Calculated properties

Formula	Symmetry	Case	Theory	Remark	Result
GaAl₃O₆	No. 146	-	GGA-PBEsol	-	formation energy -2.8 eV atom⁻¹
SnSiGeAs₄	No. 3	-1.5% biaxial strain in the (001) plane	GGA-PBE	-	mean atomic volume 25 Å³ per atom
SnPbCd₂Zn₄Te₈	No. 6	+2.4% biaxial strain in the (010) plane, other dimensions held	r²SCAN	-	mean nearest-neighbour distance 2.750 Å; minimum distance from Te to its nearest neighbors 2.655 Å; d_max from Te to its first coordination shell 3.031 Å
cobalt sulfoantimonide (CoSbS)	No. 198	-	r²SCAN	-	lowest zone-center optical phonon frequency (negative if imaginary) 119.4 cm-1
trimagnesium diphosphide (Mg₃P₂)	No. 164	-	WC	-	lowest zone-center optical phonon frequency (negative if imaginary) 160.7 cm-1
RhCo₂	No. 187	+2% uniaxial strain along [0001]	GGA-PBE	doubtful	elastic strain energy 4.857 meV atom⁻¹
Ca₂TiGeN₄	No. 82	-	GGA-PBEsol	-	formation energy -1.1 eV atom⁻¹
MgNiZn	Imma	-	GGA-PBEsol	-	formation energy -0.3 eV atom⁻¹